First-principles data

Compound & Space group & Theory & Magnetic moment per atom [μB/atom] \\
\hline
ZnCoO$_{3}$ & P$\bar{1}$, No. 2 & r2SCAN+U & 0.0 \\
tetragonal InFeSc$_{2}$C & P4/mmm, #123 & r2SCAN & 0.0 \\